At the PET-OMat-S (machine-learned potential) level, the (010) surface of IrPtSi2 (Pmc21) (6.0 Å film) shows a γ_surf of 1.6 J/m^2.